Calculations on CrGeO4 [I41md] with a learned potential, quasi-harmonic to first order, on a structure that the potential relaxed and DFT didn't yield an α_L (directional avg., 300 K, ML potential) of 5.2 ×10⁻⁶ K⁻¹, a mean linear thermal expansion coefficient from 300 to 1000 K predicted by a machine-learning potential of 7.0 ×10⁻⁶ K⁻¹, a thermodynamic Grüneisen parameter at 300 K computed with a machine-learned interatomic potential of 1.31, a thermal pressure coefficient at 300 K from a machine-learning potential of 4.06 MPa/K, a linear thermal expansion coefficient along the a axis at 300 K from a machine-learning potential of 7.0 ×10⁻⁶ K⁻¹ and a b-axis CTE at 300 K (ML potential) of 7.0 ×10⁻⁶ K⁻¹.